DFT results

1. monoclinic Hf2Se8TiZr [P2/m], 2D form, 2 ML: rVV10 (remark: doubtful: the gap is so narrow that the bands may be crossed or inverted) calculated band gap 0.13 eV